With HSE06, we obtain for As on Ge's site next to a vacancy of Ge in diamond-cubic Ge in Fd-3m (in its lowest form at each charge) (remark: the spin is unsure) a (0/-1) charge transition level above the VBM at -1.5% hydrostatic volume change of 0.183 eV, a (0/-1) charge transition level above the VBM at +1.5% hydrostatic volume change of 0.179 eV, a defect level (0/-1) above E_v with -2% biaxial strain in the (001) plane, in the energetically preferred orientation of 0.233 eV, a defect level (0/-1) above E_v with +2% biaxial strain in the (001) plane, in the energetically preferred orientation of 0.061 eV, a CTL (0/-1) from the valence band edge at -1% strain, [110] uniaxial loading, most favourable orientation of 0.201 eV and a CTL (0/-1) from the valence band edge at +1% strain, [110] uniaxial loading, most favourable orientation of 0.153 eV.